## monoclinic Tl2Ni(SeO3)2 (C2/m, No. 12)
r²SCAN+U+rVV10 results
electric field gradient Vzz at Se: -35.4 ×10²¹ V/m²
η of the EFG at Se: 0.07

## Ba2FeNbO6 (P63/mmc)
r²SCAN+U results
electric field gradient Vzz at Fe: -1.04 ×10²¹ V/m²
η of the EFG at Fe: 0.00
electric field gradient Vzz at Nb: 1.71 ×10²¹ V/m²
η of the EFG at Nb: 0.01
magnitude of CQ(Nb): 13.2 MHz
highest-frequency Nb NQR line: 2.20 MHz

## Y3Cu2Al (P4/mmm)
r²SCAN results
electric field gradient Vzz at Cu: 0.24 ×10²¹ V/m²
η of the EFG at Cu: 0.00
magnitude of CQ(Cu): 1.28 MHz
highest-frequency Cu NQR line: 0.641 MHz
electric field gradient Vzz at Al: -1.19 ×10²¹ V/m²
η of the EFG at Al: 0.00

## orthorhombic Pt-Cu-Au compound PtCu4Au (Immm, No. 71)
r²SCAN results
electric field gradient Vzz at Cu: 2.21 ×10²¹ V/m²
η of the EFG at Cu: 0.14
magnitude of CQ(Cu): 11.8 MHz
highest-frequency Cu NQR line: 5.91 MHz

## Rb3TiBr6 (P21/c)
r²SCAN+U+rVV10 results
electric field gradient Vzz at Ti: 8.43 ×10²¹ V/m²
η of the EFG at Ti: 0.16
magnitude of CQ(Ti): 50.4 MHz
highest-frequency Ti NQR line: 10.8 MHz

## cubic lanthanum palladium germanide (La4Pd12Ge) (Im-3m, No. 229)
r²SCAN results
electric field gradient Vzz at La: -3.26 ×10²¹ V/m²
η of the EFG at La: 0.00
magnitude of CQ(La): 16.2 MHz
highest-frequency La NQR line: 3.48 MHz
electric field gradient Vzz at Ge: 0.00 ×10²¹ V/m²

## Co2RhTa4Se12 (C2/m)
r²SCAN+rVV10 results
electric field gradient Vzz at Co: -5.23 ×10²¹ V/m²
η of the EFG at Co: 0.49
magnitude of CQ(Co): 53.1 MHz
highest-frequency Co NQR line: 11.1 MHz
electric field gradient Vzz at Rh: 8.94 ×10²¹ V/m²
η of the EFG at Rh: 0.80

## rhombohedral Ba2NiTeO6 (R-3m, No. 166)
r²SCAN+U results
electric field gradient Vzz at Ni: 0.47 ×10²¹ V/m²
η of the EFG at Ni: 0.00
magnitude of CQ(Ni): 1.86 MHz
highest-frequency Ni NQR line: 0.928 MHz

## tetragonal scandium zirconium niobium oxide (ScZr2NbO) (P4/mmm, No. 123)
r²SCAN results
electric field gradient Vzz at Sc: -1.80 ×10²¹ V/m²
η of the EFG at Sc: 0.00
magnitude of CQ(Sc): 9.59 MHz
highest-frequency Sc NQR line: 2.06 MHz
electric field gradient Vzz at Zr: -2.45 ×10²¹ V/m²
η of the EFG at Zr: 0.15

## tetragonal cesium platinum neptunium oxide (Cs2PtNpO6) (I4/mmm, No. 139)
r²SCAN results
electric field gradient Vzz at Cs: 1.64 ×10²¹ V/m²
η of the EFG at Cs: 0.52
magnitude of CQ(Cs): 0.136 MHz
highest-frequency Cs NQR line: 0.028 MHz

## Sr2CuZn3Ge4 (P-4m2)
r²SCAN results
electric field gradient Vzz at Sr: 1.76 ×10²¹ V/m²
η of the EFG at Sr: 0.67
magnitude of CQ(Sr): 13.0 MHz
highest-frequency Sr NQR line: 2.08 MHz
electric field gradient Vzz at Cu: -0.71 ×10²¹ V/m²
η of the EFG at Cu: 0.00

## tetragonal titanium manganese carbide (TiMn2C) (P4/nmm, No. 129)
r²SCAN results
electric field gradient Vzz at Ti: 3.61 ×10²¹ V/m²
η of the EFG at Ti: 0.00
magnitude of CQ(Ti): 21.6 MHz
highest-frequency Ti NQR line: 4.62 MHz
electric field gradient Vzz at C: -0.19 ×10²¹ V/m²
η of the EFG at C: 0.00

## cubic Cd4Be3Si3O12Se (P-43n, No. 218)
r²SCAN results
electric field gradient Vzz at Si: 0.37 ×10²¹ V/m²
η of the EFG at Si: 0.00
electric field gradient Vzz at O: -5.19 ×10²¹ V/m²
η of the EFG at O: 0.75
magnitude of CQ(O): 3.22 MHz
highest-frequency O NQR line: 0.887 MHz

## C8H18O12U (P-1)
r²SCAN+rVV10 results
electric field gradient Vzz at U: 101 ×10²¹ V/m²
η of the EFG at U: 0.20

## orthorhombic CON6 (Pnma, No. 62)
r²SCAN+rVV10 results
electric field gradient Vzz at C: 2.09 ×10²¹ V/m²
η of the EFG at C: 0.72
electric field gradient Vzz at O: -14.1 ×10²¹ V/m²
η of the EFG at O: 0.22
magnitude of CQ(O): 8.73 MHz
highest-frequency O NQR line: 2.59 MHz

## monoclinic Y-Sc-Ni compound Y2ScNi2 (C2/m, No. 12)
r²SCAN results
electric field gradient Vzz at Sc: 1.28 ×10²¹ V/m²
η of the EFG at Sc: 0.53
magnitude of CQ(Sc): 6.79 MHz
highest-frequency Sc NQR line: 1.41 MHz